CuCl(110), reaction Cu* + Cl* + 2 NH3(g) → Cu vacancy + CuCl(NH3)2(g) at a top Cu atom (originally bonded to 3 Cl), 1.60 nm² cell
functional: rev-vdW-DF2//r²SCAN+rVV10
remark: not checked against measurements; the whole slab distorted, so it may not be the real surface
energy change of the overall reaction per etched atom: 0.48 eV

ordered Hf₀.₅Zr₀.₅O₂ (space group Pc), (W_Hf–Si_Hf) defect complex, polar orthorhombic phase, Hf and Zr in alternate (001) planes, charge +2, C1 symmetry, local vibrational mode: the 3rd highest of 3 found about its light atoms
functional: PBEsol at r²SCAN's lattice
remark: its lab check passed, but had no case like this; may lie within the host's longitudinal optical band
ω_harm (96-site cell, 1 k-point): 812 cm-1

Sr,Mo-codoped polar orthorhombic HfO₂ (Pca2₁) with 6.25% Sr and 6.25% Mo on the cation sites, stress-free, one quasi-random Hf28Sr2Mo2O64 cell
functional: HSE06 on r²SCAN+rVV10 geometries
remark: not checked against measurements
calculated energy gap (counting any defect levels): 3.14 eV

Si (elemental silicon), (Te_Si–Se_Si) defect complex, in its lowest form at each charge
functional: HSE
E(+2/+1) - E_VBM: 0.76 eV
pressure coefficient of the (+2/+1) charge transition level with respect to the valence band edge: -7 meV/GPa
shift per unit pressure of the (+2/+1) trap depth measured from the conduction band edge, E_C − E_T: -11 meV/GPa

alpha-quartz SiO2 (space group P3221), C on Si's site next to a vacancy of Si, in its lowest form at each charge
functional: HSE
remark: depends on the cell's size; not checked against measurements
change in defect formation energy at -1.5% volumetric strain under hydrostatic deformation, charge state 0: -129 meV
change in defect formation energy at +1.5% volumetric strain under hydrostatic deformation, charge state 0: 141 meV
ΔE_form (-2% biaxial strain, (001) plane, q = 0): -52 meV
E_form(ε = -1%) − E_form(ε = 0), uniaxial σ ∥ [100], q = 0, lowest-energy orientation: -149 meV
E_form(ε = +1%) − E_form(ε = 0), uniaxial σ ∥ [100], q = 0, lowest-energy orientation: -75 meV

InGaZnO₄ with an amorphous structure, O atom (bonded to 1 In, 1 Ga and 1 Zn; 3.21 Å from the defect) at an O vacancy with one H 3.4 Å away (charge -1; as H on metal; the missing O was bonded to 3 In and 1 Ga; the metals nearest to the vacant site are Ga at 1.5 Å, Zn at 1.9 Å, Ga at 2.2 Å, Zn at 3.2 Å and Ga at 3.3 Å)
functional: r²SCAN
remark: such values missed their lab check; a learned potential made the glass; metals trap two of the electrons, and in HSE06 such forms are almost never as stable as charge +1; the sign means little, as η is near 1
electric quadrupole coupling constant C_Q of the O-17 nucleus: -5.37 MHz
electric field gradient asymmetry parameter: 0.95

α-Al2O3 (space group R-3c), Nb on Al's site, charge +1, spin 1/2, about C1 symmetry, nucleus: Al with 6 O at 1.84 to 1.98 Å, 3.29 Å from the atom with the most spin
functional: DD-PBE0 on HSE06 geometries
remark: the isotropic part lacks core polarization
isotropic hyperfine parameter a for ²⁷Al: 19.1 MHz
axial part b of the aluminum-27 hyperfine interaction (A∥ = A_iso + 2b): 1.33 MHz

monoclinic HfO2 (space group P21/c), Sr on Hf's site next to interstitial Li, net spin 1 μB at charge +2 and 0 μB at charge +1
functional: DD-r²SCAN
remark: from an extrapolated curve; such values missed their lab check
Franck–Condon shift d_FC in charge state +2, from the geometry of charge state +1: 1.21 eV
Huang–Rhys factor S for relaxation in charge state +2 from the geometry of charge state +1: 37

amorphous In-Zn oxide (In:Zn = 5:1), O atom (bonded to 3 In and 1 Zn at 2.04 to 2.39 Å), defect-free, quenched sample 3
functional: LAK on r²SCAN geometries
remark: such values missed their lab check; a learned potential made the glass
electric quadrupole coupling constant C_Q of the O-17 nucleus: 3.48 MHz

AlN (aluminium nitride), (Ge_Al–Ga_Al) defect complex, charge -1, atom: Ge with 3 N at 2.01 to 2.02 Å, part of the defect
functional: r²SCAN
ground-state q_Bader(Ge): 1.00 e

Ru substituting for Si at the (101) twin boundary in MnP-type NiSi, most stable site, one solute atom per 1.01 nm²
functional: r²SCAN
shortest Ru-Si distance from the solute: 2.41 Å
shortest Ru-Ni distance from the solute: 2.66 Å
Bader charge of the Ru solute: -0.37 e
Voronoi polyhedral volume of the Ru solute atom: 14.8 Å^3

gaseous MnCp(NCMe), name: (acetonitrile)(cyclopentadienyl)manganese
functional: ωB97M-V//ωB97X-D3(BJ)
remark: not checked against measurements
adiabatic ionization energy (AIE) including structural rearrangement of the cation: 5.27 eV

amorphous 3:2:1 indium-gallium-zinc oxide, O atom (bonded to 1 In, 1 Ga and 1 Zn; 3.31 Å from the defect) at an O vacancy (charge +2; the missing O was bonded to 1 In, 1 Ga and 1 Zn; nearest metals In at 2.2 Å, Ga at 2.5 Å, Zn at 2.7 Å, Zn at 2.7 Å and In at 3.5 Å)
functional: LAK on r²SCAN geometries
remark: such values missed their lab check; a learned potential made the glass
electric quadrupole coupling constant C_Q of the O-17 nucleus: 4.09 MHz

4H-SiC (space group P63mc), Mg on Si's site next to O on C's site, 4H polytype, charge +1, spin 1/2, on the hexagonal site of C and the quasi-cubic site of Si, about C1 symmetry, nucleus: Si with 4 C at 1.85 to 1.89 Å, 1.85 Å from the atom with the most spin, the higher in isotropic coupling's size of 2 such
functional: DD-PBE0 on HSE06 geometries
Voronoi spin population of the atom: 0.005 electrons

a single Pb adatom on bare GaN(10-10)
functional: r²SCAN+rVV10
shortest adatom–N bond length at the global-minimum site: 2.30 Å
adatom z coordinate at its ground-state site, with the clean surface's topmost atom at z = 0: 2.03 Å
Bader charge q in the most favorable site: 0.59 e
absolute Hirshfeld spin moment of the adatom at its most stable site: 0.00 μ_B

β-Si₃N₄(0001) with 6.0 NH₂/nm² and 6.0 NH/nm², band of the twist of NH2 bonded to Hf and Si (the higher in wavenumber of 2 such; one mode per cell) at the reacting site after the step N-H* + N-HfCl3* → (N)2HfCl2* + HCl (earlier: HfCl4 binds at N-H and loses Cl as HCl), 1.5 nm² cell
functional: rev-vdW-DF2
remark: not checked against measurements; the product may have lower forms
IR intensity per cell with the field normal to the surface: 6.4 km/mol